1. cadmium cobalt oxide (CdCoO2) (P-4m2, #115), -1% uniaxial strain along [110]: PBE (remark: doubtful) average DOS within approximately ±0.4 eV of the Fermi level 0.343 states/eV per atom
2. GeSi2O6 (C2, #5), -1% biaxial strain in the (001) plane: r2SCAN lattice parameter a 8.564 Å, cell parameter along the b axis 4.854 Å, c 5.515 Å, calculated density 3.256 g/cc, average nearest-neighbor distance 1.630 Å, shortest Si nearest-neighbour distance 1.614 Å
3. Hg5S2Se2Te (Imm2): PBEsol calculated density 7.873 g/cc, average nearest-neighbor distance 2.606 Å, lattice parameter a 4.320 Å, cell parameter along the b axis 21.64 Å, c 6.104 Å, Hg-site bond length averaged over the 4 nearest neighbours 2.651 Å
4. NiCu2 (I4/mmm), +1.6% biaxial strain in the (001) plane, other dimensions held: PBE (remark: without LO-TO splitting) highest-frequency Γ mode without LO–TO splitting 227 cm^-1